Cu (Fm$\bar{3}$m), substitutional-interstitial Zn-C pair (Zn on the Cu site), separated by 2.03 Å, 4 host atoms adjacent to both, 5 Cu around C, 108-site supercell / r²SCAN (remark: not checked against measurements) / binding energy (positive for attraction): -0.253 eV